Calculated properties

Calculations on the Lu-F pair (Lu_Hf–F_O) in m-HfO2 (charge +1, spin 1/2, on the O site with 3 Hf at a mean 2.08 Å, about C1 symmetry, nucleus: Hf with 7 O at 2.04 to 2.24 Å, 2.15 Å from the atom with the most spin) with DD-PBE0 on HSE06 geometries (remark: the isotropic part lacks core polarization) yield a ¹⁷⁷Hf Fermi contact hyperfine interaction of -16.4 MHz and a ¹⁷⁷Hf dipolar HFC A_dip (A∥ = A_iso + 2A_dip) of -0.71 MHz.